Ba3ZrTi2O9 (Pmm2) by DFT (LDA) (remark: doubtful) => hole mass (harmonic mean over directions) 1.259 m_e
tetragonal GaN$_2$Sc (P4/mmm), -1.6% [100] uniaxial strain by DFT-r2SCAN => lattice constant c 4.432 Å, density 5.643 g/cm³, mean distance to the nearest neighbour 2.177 Å, shortest distance from Ga to its first shell of neighbours 2.177 Å, longest distance from Ga to its first shell of neighbours 2.216 Å, mean transverse strain 0.329 %
MoTaTe$_4$, sheet by DFT (LDA) => density of states within about 0.2 eV of the Fermi level 0.739 states/eV per atom
Al3PAsSb (P3m1) by HSE06@PBE => theoretical band gap 1.12 eV
WVO4 (Cmmm) by DFT-PBE (remark: not the ground state) => density of states within about 0.2 eV of the Fermi level 0.418 states/eV per atom, spin polarisation near the Fermi level 43.81 %, largest spin moment on one atom 1.756 μB
HfZrGe2 (Cmmm), at 5 GPa by MACE-MPA-0 (machine-learned potential) => volume 18.3 Å³/atom
cubic AlAuZn (F-43m) by DFT-PBEsol => theoretical band gap 0.00 eV
rhombohedral AlClLiP (R3m) by PET-OMAD-S (machine-learned potential) => lowest optical phonon at the zone centre (negative if imaginary) -67.41 cm⁻¹